Relaxed structures from a DFT study of these cases:
- an N vacancy with added H near the interface of h-BN on monolayer WSe2
- an N vacancy near the interface of h-BN on monolayer WSe2

They can include metastable forms and reference structures, such as a clean host or a free molecule. Learned potentials proposed many of the starting structures, and made any amorphous part.

A periodic cell (B84HN83Se32W16, charge +1, net moment 1 μB), relaxed in r2SCAN+rVV10:
216
Lattice="13.1978 0 0 0 11.4296 0 0 0 16.7688" pbc="T T T"
Se 0.755 1.728 1.568
Se 4.054 1.727 1.57
Se 7.351 1.726 1.567
Se 10.653 1.728 1.568
Se 2.402 4.582 1.569
Se 5.7 4.586 1.568
Se 8.999 4.581 1.567
Se 12.303 4.585 1.567
Se 0.757 7.443 1.565
Se 4.053 7.442 1.568
Se 7.351 7.442 1.566
Se 10.652 7.443 1.562
Se 2.405 10.302 1.568
Se 5.7 10.297 1.569
Se 8.998 10.304 1.565
Se 12.303 10.301 1.563
W 2.404 0.776 3.235
W 5.703 0.773 3.235
W 9.002 0.777 3.233
W 12.304 0.775 3.232
W 0.754 3.632 3.234
W 4.052 3.631 3.235
W 7.349 3.63 3.232
W 10.653 3.632 3.232
W 2.405 6.489 3.233
W 5.703 6.49 3.233
W 9.002 6.488 3.229
W 12.306 6.491 3.228
W 0.754 9.348 3.231
W 4.053 9.346 3.234
W 7.353 9.347 3.233
W 10.652 9.354 3.224
Se 0.754 1.727 4.899
Se 4.053 1.726 4.9
Se 7.352 1.726 4.899
Se 10.653 1.728 4.898
Se 2.401 4.583 4.899
Se 5.701 4.586 4.898
Se 8.997 4.58 4.892
Se 12.303 4.589 4.897
Se 0.755 7.444 4.895
Se 4.053 7.441 4.899
Se 7.354 7.441 4.896
Se 10.655 7.449 4.878
Se 2.402 10.3 4.898
Se 5.701 10.296 4.899
Se 9.003 10.302 4.895
Se 12.3 10.298 4.894
H 10.008 5.66 7.334
B 10.354 6.683 7.911
N 11.734 6.873 8.195
N 9.381 7.68 8.197
B 12.662 5.787 8.316
N 0.874 6.038 8.347
B 7.976 7.403 8.308
B 12.211 8.234 8.304
B 9.85 9.043 8.319
N 11.26 9.311 8.314
B 2.768 0.047 8.374
B 9.369 0.037 8.391
N 4.181 0.315 8.358
N 10.78 0.319 8.372
B 7 0.849 8.377
B 0.414 0.87 8.371
N 1.824 1.141 8.365
N 8.418 1.119 8.39
B 4.641 1.675 8.363
B 11.258 1.664 8.388
N 6.061 1.942 8.374
N 12.657 1.963 8.381
B 2.288 2.501 8.361
B 8.88 2.457 8.421
N 3.704 2.771 8.368
N 10.288 2.759 8.43
B 6.515 3.294 8.403
B 13.124 3.32 8.391
N 1.335 3.594 8.362
N 7.954 3.557 8.427
B 4.177 4.128 8.387
N 5.602 4.397 8.415
N 12.147 4.431 8.428
B 1.821 4.951 8.364
N 3.238 5.218 8.376
B 6.077 5.751 8.397
N 7.535 6.02 8.401
B 3.718 6.574 8.365
N 5.144 6.839 8.366
B 1.359 7.4 8.352
N 2.774 7.663 8.36
B 5.605 8.205 8.362
N 0.42 8.492 8.365
N 7.024 8.472 8.355
B 3.243 9.025 8.374
N 4.66 9.29 8.36
B 7.486 9.839 8.373
B 0.891 9.853 8.383
N 2.302 10.117 8.397
N 8.899 10.113 8.399
B 5.123 10.653 8.36
B 11.734 10.667 8.355
N 6.539 10.922 8.37
N 13.143 10.942 8.373
B 10.802 4.047 8.5
B 8.35 4.886 8.483
N 2.763 0.049 11.635
N 9.362 0.048 11.629
B 4.177 0.321 11.64
B 10.776 0.319 11.634
N 0.406 0.865 11.633
N 7.005 0.865 11.637
B 1.821 1.137 11.639
B 8.419 1.135 11.642
N 4.649 1.681 11.639
N 11.248 1.681 11.632
B 6.062 1.952 11.645
B 12.663 1.953 11.637
N 2.292 2.498 11.635
N 8.891 2.498 11.632
B 3.706 2.77 11.642
B 10.305 2.768 11.635
N 6.534 3.314 11.637
N 13.133 3.314 11.626
B 1.351 3.587 11.635
B 7.947 3.585 11.637
N 4.178 4.131 11.637
N 10.777 4.13 11.605
B 5.591 4.403 11.641
B 12.193 4.404 11.622
N 1.821 4.947 11.627
N 8.419 4.947 11.607
B 3.235 5.22 11.636
B 9.834 5.221 11.607
N 6.063 5.764 11.628
N 12.662 5.764 11.605
B 0.879 6.036 11.622
B 7.475 6.037 11.623
N 3.706 6.58 11.631
N 10.305 6.579 11.589
B 5.119 6.853 11.634
B 11.72 6.853 11.602
N 1.349 7.396 11.62
N 7.948 7.396 11.607
B 2.763 7.669 11.631
B 9.362 7.669 11.604
N 5.591 8.213 11.626
N 12.19 8.212 11.601
B 0.407 8.485 11.619
B 7.005 8.485 11.624
N 3.235 9.029 11.63
N 9.834 9.028 11.604
B 4.648 9.302 11.635
B 11.248 9.301 11.613
N 0.878 9.846 11.625
N 7.477 9.845 11.623
B 2.292 10.118 11.635
B 8.89 10.117 11.624
N 5.12 10.662 11.634
N 11.719 10.661 11.621
B 6.533 10.933 11.637
B 13.133 10.934 11.631
B 2.765 0.044 14.892
B 9.364 0.044 14.885
N 4.179 0.317 14.905
N 10.778 0.317 14.896
B 0.408 0.862 14.898
B 7.007 0.862 14.9
N 1.823 1.133 14.902
N 8.422 1.133 14.898
B 4.649 1.678 14.904
B 11.249 1.678 14.896
N 6.064 1.95 14.901
N 12.662 1.95 14.896
B 2.293 2.494 14.906
B 8.892 2.494 14.901
N 3.707 2.767 14.898
N 10.306 2.767 14.888
B 6.535 3.311 14.891
B 13.134 3.311 14.888
N 1.35 3.583 14.904
N 7.949 3.583 14.9
B 4.179 4.127 14.885
B 10.778 4.128 14.874
N 5.593 4.399 14.866
N 12.192 4.399 14.857
B 1.822 4.943 14.899
B 8.421 4.944 14.893
N 3.237 5.216 14.891
N 9.836 5.216 14.877
B 6.064 5.759 14.886
B 12.663 5.759 14.879
N 0.879 6.031 14.894
N 7.478 6.032 14.892
B 3.708 6.577 14.898
B 10.307 6.577 14.885
N 5.122 6.848 14.898
N 11.721 6.848 14.885
B 1.35 7.393 14.895
B 7.949 7.393 14.891
N 2.764 7.665 14.897
N 9.363 7.665 14.885
B 5.593 8.209 14.902
B 12.192 8.209 14.893
N 0.408 8.482 14.887
N 7.007 8.482 14.888
B 3.235 9.026 14.891
B 9.834 9.026 14.88
N 4.65 9.297 14.905
N 11.249 9.297 14.894
B 0.88 9.842 14.879
B 7.479 9.842 14.879
N 2.293 10.114 14.866
N 8.892 10.114 14.859
B 5.122 10.658 14.903
B 11.721 10.658 14.895
N 6.536 10.931 14.891
N 13.135 10.931 14.887

A periodic cell (B84HN83Se32W16, charge +2), relaxed in r2SCAN+rVV10:
216
Lattice="13.1978 0 0 0 11.4296 0 0 0 16.7688" pbc="T T T"
Se 1.323 2.141 1.579
Se 4.627 2.138 1.58
Se 7.924 2.146 1.588
Se 11.223 2.143 1.588
Se 2.974 4.994 1.58
Se 6.278 4.995 1.588
Se 9.573 4.996 1.599
Se 12.868 4.995 1.587
Se 1.324 7.851 1.579
Se 4.626 7.854 1.579
Se 7.929 7.852 1.588
Se 11.219 7.854 1.588
Se 2.974 10.711 1.577
Se 6.275 10.711 1.581
Se 9.573 10.714 1.583
Se 12.871 10.711 1.581
W 2.975 1.186 3.244
W 6.274 1.186 3.248
W 12.876 1.186 3.248
W 1.326 4.043 3.247
W 4.624 4.042 3.248
W 2.976 6.9 3.244
W 6.274 6.903 3.25
W 12.875 6.903 3.25
W 1.327 9.758 3.244
W 4.623 9.759 3.244
W 7.925 9.76 3.249
W 11.223 9.762 3.249
W 9.574 1.188 3.252
W 7.923 4.045 3.261
W 11.225 4.044 3.262
W 9.575 6.902 3.261
Se 1.327 2.139 4.91
Se 4.622 2.136 4.91
Se 7.92 2.135 4.916
Se 11.228 2.132 4.916
Se 2.974 4.996 4.909
Se 6.266 4.999 4.914
Se 9.573 4.997 4.936
Se 12.88 4.999 4.915
Se 1.33 7.855 4.909
Se 4.62 7.858 4.909
Se 7.92 7.858 4.915
Se 11.229 7.861 4.915
Se 2.974 10.711 4.907
Se 6.269 10.71 4.91
Se 9.573 10.712 4.913
Se 12.877 10.71 4.909
B 8.727 2.341 8.349
B 6.326 3.169 8.348
N 7.789 3.441 8.335
B 7.999 4.774 8.336
N 7.31 5.933 8.337
B 7.772 7.302 8.347
N 9.198 7.525 8.348
N 4.015 0.194 8.364
N 10.617 0.202 8.355
B 0.254 0.735 8.375
B 6.839 0.732 8.374
N 1.659 1.011 8.368
N 8.261 1.008 8.361
B 4.475 1.549 8.361
B 11.104 1.543 8.351
N 5.898 1.821 8.357
N 12.502 1.832 8.356
B 2.132 2.366 8.362
N 3.542 2.643 8.367
N 10.131 2.663 8.354
B 12.999 3.173 8.353
N 1.191 3.463 8.357
B 10.723 3.908 8.366
B 3.999 4 8.377
N 5.423 4.275 8.359
N 12.037 4.293 8.355
B 1.667 4.82 8.372
N 3.072 5.095 8.398
H 9.786 5.122 8.39
B 5.85 5.64 8.351
B 12.538 5.647 8.357
N 0.724 5.914 8.358
B 3.533 6.456 8.376
B 10.207 6.584 8.364
N 4.952 6.731 8.362
N 11.571 6.719 8.357
B 1.196 7.28 8.358
N 2.602 7.546 8.362
B 5.42 8.095 8.36
B 12.048 8.115 8.355
N 0.248 8.363 8.362
N 6.844 8.364 8.363
B 3.073 8.908 8.361
B 9.683 8.925 8.352
N 4.488 9.178 8.361
N 11.088 9.178 8.354
B 0.723 9.728 8.378
B 7.314 9.73 8.378
N 2.13 9.993 8.369
N 8.732 9.989 8.364
B 4.956 10.538 8.375
B 11.568 10.545 8.37
N 6.375 10.809 8.398
N 12.972 10.811 8.396
B 9.207 11.348 8.359
B 2.602 11.351 8.366
N 8.256 4.827 11.545
B 4.013 0.201 11.644
B 10.613 0.199 11.626
N 0.243 0.746 11.629
N 6.842 0.745 11.62
B 1.658 1.018 11.643
B 8.254 1.015 11.62
N 4.486 1.562 11.632
N 11.084 1.562 11.604
B 5.898 1.832 11.63
B 12.5 1.833 11.625
N 2.129 2.379 11.633
N 8.727 2.378 11.584
B 10.142 2.647 11.596
B 3.543 2.65 11.64
N 6.371 3.195 11.602
N 12.97 3.195 11.608
B 1.188 3.467 11.633
B 7.783 3.464 11.594
N 4.015 4.011 11.626
N 10.613 4.011 11.553
B 5.426 4.283 11.622
B 12.031 4.283 11.6
N 1.658 4.828 11.624
B 3.072 5.1 11.637
B 9.671 5.099 11.571
N 5.9 5.644 11.601
N 12.499 5.644 11.591
B 0.718 5.917 11.626
B 7.311 5.918 11.594
N 3.543 6.461 11.628
N 10.142 6.46 11.553
B 4.955 6.734 11.629
B 11.559 6.734 11.6
N 1.186 7.277 11.625
N 7.785 7.276 11.585
B 2.601 7.55 11.64
B 9.198 7.551 11.597
N 5.428 8.093 11.622
N 12.027 8.093 11.608
B 0.245 8.366 11.633
B 6.84 8.367 11.622
N 3.071 8.91 11.636
N 9.67 8.909 11.603
B 4.484 9.183 11.641
B 11.085 9.182 11.623
N 0.714 9.726 11.633
N 7.313 9.726 11.619
B 2.129 9.999 11.645
B 8.726 9.998 11.625
N 4.956 10.543 11.634
N 11.555 10.542 11.622
B 6.369 10.814 11.636
B 12.971 10.814 11.639
N 2.6 11.359 11.639
N 9.198 11.358 11.615
N 9.673 5.097 14.841
N 4.018 0.199 14.906
N 10.616 0.199 14.892
B 0.247 0.742 14.89
B 6.845 0.742 14.885
N 1.661 1.014 14.9
N 8.26 1.014 14.885
B 4.488 1.559 14.905
B 11.088 1.559 14.893
N 5.903 1.831 14.897
N 12.502 1.831 14.895
B 2.131 2.375 14.904
B 8.73 2.375 14.887
N 3.545 2.648 14.898
N 10.144 2.648 14.877
B 6.373 3.192 14.896
B 12.973 3.192 14.898
N 1.189 3.465 14.901
N 7.788 3.465 14.883
B 4.016 4.008 14.886
B 10.616 4.009 14.869
N 5.431 4.28 14.888
N 12.029 4.28 14.879
B 1.661 4.825 14.89
B 8.259 4.825 14.872
N 3.074 5.097 14.866
B 5.902 5.641 14.891
B 12.502 5.641 14.889
N 0.718 5.914 14.895
N 7.317 5.914 14.881
B 3.546 6.457 14.889
B 10.145 6.457 14.871
N 4.96 6.729 14.891
N 11.559 6.729 14.879
B 1.189 7.274 14.902
B 7.788 7.274 14.888
N 2.604 7.546 14.904
N 9.203 7.546 14.882
B 5.431 8.09 14.899
B 12.03 8.091 14.894
N 0.245 8.363 14.893
N 6.845 8.363 14.887
B 3.074 8.907 14.91
B 9.674 8.907 14.894
N 4.489 9.18 14.906
N 11.087 9.18 14.894
B 0.717 9.723 14.889
B 7.316 9.724 14.882
N 2.131 9.995 14.902
N 8.73 9.995 14.887
B 4.96 10.54 14.895
B 11.56 10.54 14.888
N 6.374 10.812 14.865
N 12.973 10.812 14.867
B 2.603 11.356 14.907
B 9.202 11.356 14.893

A periodic cell (B84HN83Se32W16, charge +2), relaxed in r2SCAN+rVV10:
216
Lattice="13.1978 0 0 0 11.4296 0 0 0 16.7688" pbc="T T T"
Se 1.505 2.129 1.577
Se 4.806 2.126 1.577
Se 8.106 2.134 1.586
Se 11.403 2.131 1.586
Se 3.157 4.982 1.577
Se 6.459 4.982 1.584
Se 9.756 4.985 1.597
Se 13.049 4.982 1.584
Se 1.504 7.839 1.577
Se 4.807 7.842 1.577
Se 8.109 7.839 1.586
Se 11.4 7.842 1.586
Se 3.155 10.698 1.574
Se 6.458 10.7 1.578
Se 9.754 10.701 1.581
Se 13.054 10.699 1.578
W 3.156 1.173 3.241
W 6.455 1.175 3.245
W 9.755 1.175 3.249
W 13.057 1.174 3.245
W 1.508 4.031 3.245
W 4.806 4.029 3.244
W 3.157 6.889 3.241
W 6.454 6.89 3.247
W 13.055 6.889 3.247
W 1.508 9.745 3.241
W 4.806 9.747 3.241
W 8.106 9.748 3.247
W 11.406 9.75 3.247
W 8.105 4.033 3.258
W 11.406 4.031 3.259
W 9.756 6.891 3.259
Se 1.51 2.127 4.907
Se 4.802 2.124 4.907
Se 8.101 2.124 4.913
Se 11.408 2.12 4.912
Se 3.157 4.985 4.906
Se 6.447 4.985 4.912
Se 9.755 4.985 4.934
Se 13.061 4.985 4.912
Se 1.51 7.842 4.906
Se 4.802 7.846 4.906
Se 8.099 7.846 4.913
Se 11.41 7.849 4.913
Se 3.155 10.698 4.905
Se 6.452 10.698 4.907
Se 9.754 10.698 4.911
Se 13.06 10.698 4.907
B 11.072 1.515 8.344
B 8.671 2.348 8.342
N 10.088 2.631 8.332
B 6.306 3.186 8.35
B 12.973 3.158 8.343
N 7.765 3.469 8.342
B 10.745 3.81 8.331
N 12.006 4.288 8.331
B 12.49 5.65 8.348
B 11.996 8.104 8.349
B 9.633 8.932 8.349
N 3.977 0.198 8.364
N 10.575 0.188 8.354
B 0.219 0.725 8.374
B 6.795 0.738 8.376
N 1.622 1.007 8.366
N 8.216 1.012 8.36
B 4.444 1.554 8.36
N 5.866 1.833 8.362
N 12.466 1.821 8.354
B 2.1 2.362 8.357
N 3.507 2.645 8.358
N 1.156 3.459 8.351
B 3.966 4.003 8.37
N 5.389 4.281 8.354
B 1.628 4.82 8.369
B 8.063 4.813 8.356
N 3.031 5.094 8.394
H 9.566 5.187 8.386
B 5.824 5.643 8.353
N 0.677 5.911 8.358
N 7.274 5.931 8.351
B 3.495 6.456 8.377
B 10.133 6.589 8.366
N 4.912 6.731 8.363
N 11.508 6.704 8.354
B 1.153 7.277 8.358
B 7.72 7.304 8.352
N 2.559 7.544 8.366
N 9.145 7.543 8.354
B 5.374 8.096 8.356
N 0.199 8.354 8.354
N 6.796 8.369 8.355
B 3.029 8.906 8.358
N 4.443 9.18 8.358
N 11.042 9.172 8.35
B 0.679 9.719 8.369
B 7.266 9.733 8.37
N 2.087 9.99 8.359
N 8.685 9.995 8.354
B 4.913 10.54 8.374
B 11.527 10.533 8.367
N 6.33 10.814 8.396
N 12.931 10.804 8.392
B 2.564 11.348 8.361
B 9.161 11.351 8.354
N 10.567 4.01 11.54
N 8.21 4.827 11.549
N 10.096 6.46 11.549
B 3.968 0.201 11.642
B 10.567 0.199 11.62
N 0.197 0.745 11.622
N 6.796 0.745 11.619
B 1.613 1.017 11.638
B 8.208 1.014 11.617
N 4.44 1.562 11.63
N 11.038 1.561 11.595
B 5.852 1.832 11.629
B 12.454 1.832 11.617
N 2.083 2.378 11.627
N 8.682 2.378 11.581
B 3.497 2.65 11.637
B 10.095 2.646 11.589
N 6.325 3.194 11.604
N 12.924 3.194 11.597
B 1.143 3.466 11.626
B 7.737 3.464 11.594
N 3.969 4.011 11.625
B 5.381 4.283 11.623
B 11.985 4.282 11.59
N 1.612 4.827 11.618
B 3.027 5.1 11.634
B 9.624 5.099 11.567
N 5.854 5.644 11.605
N 12.453 5.643 11.582
B 0.672 5.917 11.62
B 7.265 5.917 11.597
N 3.497 6.46 11.627
B 4.91 6.734 11.63
B 11.513 6.733 11.594
N 1.14 7.276 11.621
N 7.739 7.276 11.587
B 2.555 7.55 11.638
B 9.151 7.551 11.595
N 5.382 8.093 11.623
N 11.981 8.092 11.603
B 0.2 8.366 11.629
B 6.794 8.367 11.622
N 3.026 8.909 11.634
N 9.624 8.908 11.601
B 4.439 9.182 11.64
B 11.039 9.182 11.619
N 0.669 9.725 11.629
N 7.267 9.725 11.618
B 2.083 9.998 11.642
B 8.68 9.997 11.623
N 4.911 10.542 11.633
N 11.509 10.541 11.617
B 6.323 10.814 11.635
B 12.925 10.813 11.633
N 2.554 11.359 11.635
N 9.153 11.358 11.611
N 9.625 5.096 14.838
N 3.97 0.198 14.9
N 10.569 0.199 14.885
B 0.199 0.741 14.882
B 6.797 0.741 14.88
N 1.613 1.013 14.894
N 8.212 1.014 14.88
B 4.441 1.559 14.901
B 11.04 1.559 14.886
N 5.856 1.831 14.889
N 12.455 1.831 14.883
B 2.084 2.374 14.901
B 8.683 2.374 14.884
N 3.498 2.647 14.9
N 10.097 2.647 14.877
B 6.326 3.191 14.894
B 12.925 3.191 14.893
N 1.141 3.464 14.896
N 7.74 3.464 14.882
B 3.968 4.008 14.888
B 10.568 4.008 14.868
N 5.383 4.279 14.893
N 11.982 4.28 14.88
B 1.613 4.824 14.885
B 8.212 4.825 14.869
N 3.026 5.096 14.863
B 5.854 5.64 14.891
B 12.454 5.64 14.885
N 0.67 5.913 14.888
N 7.269 5.913 14.877
B 3.498 6.456 14.884
B 10.097 6.457 14.864
N 4.912 6.728 14.888
N 11.511 6.728 14.873
B 1.142 7.274 14.897
B 7.74 7.274 14.885
N 2.556 7.545 14.895
N 9.155 7.545 14.874
B 5.383 8.089 14.899
B 11.982 8.09 14.891
N 0.198 8.362 14.895
N 6.797 8.362 14.891
B 3.027 8.906 14.908
B 9.626 8.906 14.892
N 4.441 9.179 14.905
N 11.04 9.179 14.891
B 0.67 9.723 14.89
B 7.268 9.723 14.885
N 2.083 9.994 14.905
N 8.682 9.994 14.89
B 4.912 10.539 14.893
B 11.512 10.54 14.883
N 6.326 10.811 14.863
N 12.925 10.811 14.862
B 2.556 11.355 14.904
B 9.155 11.355 14.89

A periodic cell (B84HN83Se32W16, charge +2), relaxed in r2SCAN+rVV10:
216
Lattice="13.1978 0 0 0 11.4296 0 0 0 16.7688" pbc="T T T"
Se 1.017 2.849 1.574
Se 4.32 2.847 1.574
Se 7.618 2.854 1.583
Se 10.916 2.852 1.583
Se 2.668 5.703 1.575
Se 5.971 5.704 1.582
Se 9.267 5.706 1.594
Se 12.561 5.703 1.582
Se 1.017 8.56 1.574
Se 4.32 8.562 1.574
Se 7.622 8.56 1.583
Se 10.913 8.562 1.583
Se 2.667 11.419 1.571
Se 5.969 11.421 1.575
Se 9.266 11.422 1.578
Se 12.564 11.421 1.575
W 2.669 1.895 3.238
W 5.967 1.896 3.242
W 9.268 1.896 3.246
W 12.569 1.895 3.242
W 1.019 4.752 3.242
W 4.317 4.751 3.242
W 2.669 7.61 3.239
W 5.967 7.611 3.244
W 12.568 7.611 3.244
W 1.02 10.467 3.238
W 4.317 10.468 3.238
W 7.618 10.469 3.244
W 10.917 10.47 3.244
W 7.617 4.754 3.255
W 10.918 4.752 3.256
W 9.269 7.612 3.256
Se 1.021 2.847 4.904
Se 4.315 2.845 4.904
Se 7.614 2.844 4.91
Se 10.921 2.841 4.91
Se 2.667 5.706 4.903
Se 5.959 5.707 4.909
Se 9.266 5.706 4.931
Se 12.573 5.707 4.91
Se 1.023 8.564 4.904
Se 4.314 8.566 4.904
Se 7.613 8.567 4.91
Se 10.922 8.569 4.91
Se 2.667 11.419 4.902
Se 5.963 11.42 4.904
Se 9.266 11.42 4.908
Se 12.57 11.419 4.904
B 10.723 2.163 8.346
B 8.346 2.962 8.343
N 9.75 3.283 8.346
B 5.945 3.79 8.342
B 12.617 3.793 8.346
N 7.409 4.062 8.333
N 5.042 4.896 8.349
N 11.655 4.913 8.345
B 7.62 5.395 8.339
B 5.47 6.261 8.344
B 12.157 6.268 8.348
N 6.93 6.554 8.338
N 11.19 7.339 8.348
B 7.391 7.923 8.344
N 8.816 8.146 8.342
B 11.667 8.736 8.348
B 9.302 9.547 8.345
N 10.707 9.799 8.349
N 5.994 0.001 8.393
N 12.591 0.002 8.39
B 2.221 0.542 8.358
B 8.826 0.54 8.35
N 3.635 0.815 8.361
N 10.236 0.823 8.351
B 6.458 1.353 8.368
B 13.071 1.356 8.369
N 1.278 1.632 8.36
N 7.88 1.629 8.353
B 4.095 2.17 8.356
N 5.517 2.442 8.352
N 12.121 2.453 8.351
B 1.751 2.987 8.356
N 3.161 3.264 8.36
N 0.81 4.084 8.354
B 10.341 4.529 8.355
B 3.618 4.621 8.37
B 1.286 5.441 8.369
N 2.691 5.715 8.393
H 9.402 5.74 8.382
N 0.343 6.535 8.355
B 3.152 7.077 8.37
B 9.826 7.207 8.355
N 4.571 7.352 8.354
B 0.815 7.901 8.354
N 2.221 8.167 8.357
B 5.039 8.716 8.354
N 6.463 8.985 8.356
N 13.064 8.984 8.355
B 2.692 9.529 8.355
N 4.107 9.799 8.358
B 0.342 10.348 8.37
B 6.933 10.351 8.37
N 1.749 10.614 8.359
N 8.351 10.61 8.353
B 4.575 11.159 8.372
B 11.187 11.165 8.366
N 10.231 4.629 11.546
N 7.874 5.445 11.539
N 9.76 7.078 11.546
B 5.986 0.003 11.63
B 12.588 0.003 11.633
N 2.218 0.548 11.633
N 8.816 0.547 11.609
B 3.631 0.819 11.639
B 10.231 0.818 11.62
N 6.46 1.363 11.614
N 13.058 1.364 11.623
B 1.276 1.636 11.637
B 7.872 1.633 11.614
N 4.103 2.18 11.627
N 10.702 2.18 11.598
B 5.515 2.45 11.624
B 12.118 2.451 11.619
N 1.747 2.997 11.627
N 8.345 2.996 11.578
B 3.161 3.268 11.634
B 9.759 3.265 11.59
N 5.989 3.813 11.596
N 12.588 3.813 11.602
B 0.806 4.085 11.627
B 7.4 4.082 11.588
N 3.633 4.63 11.62
B 5.044 4.901 11.617
B 11.649 4.901 11.593
N 1.276 5.446 11.618
B 2.69 5.719 11.632
B 9.289 5.717 11.564
N 5.518 6.262 11.596
N 12.117 6.262 11.585
B 0.336 6.535 11.62
B 6.928 6.536 11.588
N 3.161 7.079 11.623
B 4.573 7.352 11.624
B 11.177 7.352 11.593
N 0.804 7.895 11.62
N 7.403 7.895 11.579
B 2.219 8.168 11.635
B 8.815 8.169 11.59
N 5.046 8.711 11.616
N 11.645 8.711 11.601
B 6.457 8.985 11.616
B 13.061 8.985 11.627
N 2.689 9.528 11.631
N 9.288 9.527 11.597
B 4.102 9.801 11.635
B 10.703 9.8 11.617
N 0.332 10.344 11.627
N 6.931 10.344 11.613
B 1.747 10.617 11.64
B 8.344 10.616 11.619
N 4.574 11.161 11.628
N 11.173 11.16 11.616
N 9.29 5.714 14.835
N 5.991 -0.001 14.858
N 12.589 -0.001 14.86
B 2.22 0.543 14.902
B 8.819 0.543 14.888
N 3.634 0.816 14.898
N 10.233 0.816 14.884
B 6.462 1.359 14.879
B 13.061 1.359 14.885
N 1.277 1.631 14.896
N 7.876 1.632 14.881
B 4.105 2.177 14.898
B 10.704 2.177 14.886
N 5.52 2.448 14.891
N 12.119 2.448 14.889
B 1.748 2.993 14.899
B 8.347 2.993 14.881
N 3.162 3.265 14.893
N 9.761 3.265 14.872
B 5.99 3.809 14.891
B 12.59 3.809 14.893
N 0.805 4.082 14.893
N 7.404 4.082 14.875
B 3.633 4.626 14.882
B 10.232 4.626 14.864
N 5.047 4.897 14.886
N 11.646 4.897 14.877
B 1.278 5.442 14.883
B 7.876 5.442 14.864
N 2.691 5.714 14.86
B 5.519 6.258 14.886
B 12.118 6.258 14.884
N 0.335 6.531 14.887
N 6.934 6.531 14.873
B 3.162 7.074 14.884
B 9.762 7.074 14.865
N 4.577 7.346 14.887
N 11.175 7.346 14.874
B 0.806 7.892 14.896
B 7.404 7.892 14.881
N 2.22 8.163 14.898
N 8.819 8.163 14.876
B 5.047 8.708 14.894
B 11.647 8.708 14.888
N 6.461 8.98 14.883
N 13.06 8.98 14.889
B 2.691 9.524 14.905
B 9.29 9.524 14.889
N 4.105 9.797 14.898
N 10.704 9.797 14.886
B 0.334 10.341 14.886
B 6.932 10.341 14.878
N 1.748 10.612 14.9
N 8.347 10.612 14.885
B 4.577 11.157 14.887
B 11.176 11.158 14.88
